Computed values

Within r2SCAN ΔSCF, a Zn atom (neighbours O at 1.89, 1.95, 1.95 and 2.27 Å; nearest metal Ga at 2.85 Å) in amorphous InGaZnO4 of low density (5.24 g/cm³) (defect-free, quenched sample 7) (remark: not checked against measurements; a learned potential made the glass) is found to have a Zn 2p core-level shift (CLS) from the mean Zn binding energy in the pristine film of 0.65 eV.